Simulation summary

With the study of adsorption in HSE06 (starting from r2SCAN's structures), we obtain for the CGaV2 MAX phase(10-10) surface an adsorption energy of Cl by HSE06 of -1.49 eV.

Calculations on the (11-22) surface of Ti5Si3C (space group P63/mcm) with the study of adsorption in HSE06 (starting from r2SCAN's structures) yield an adsorption energy of Cl by HSE06 of -2.649 eV.

Calculations on the GaN2Ti4(130) surface (space group Cmcm, No. 63) with the study of adsorption in HSE06 (starting from r2SCAN's structures) yield an adsorption energy of Cl by HSE06 of -2.593 eV.

With the study of adsorption in HSE06 (starting from r2SCAN's structures), we obtain for the (101) surface of PrRhAl (space group Pnma) an adsorption energy of Cl by HSE06 of -2.363 eV.

Calculations on the (130) surface of ScTi4N6 (space group Cmcm) with the study of adsorption in HSE06 (starting from r2SCAN's structures) (remark: at this coverage) yield an adsorption energy of Cl by HSE06 of -1.21 eV and an adsorption energy of H less that of Cl by HSE06 of 0.58 eV.

Calculations on the GaMg7(0001) surface (space group P-6m2, No. 187) with the study of adsorption in HSE06 (starting from r2SCAN's structures) yield an adsorption energy of Cl by HSE06 of -1.886 eV.

With the study of adsorption in HSE06 (starting from r2SCAN's structures), we obtain for the C3NNb2Ti2(01-18) surface (space group R-3m, No. 166) an adsorption energy of Cl by HSE06 of -1.116 eV.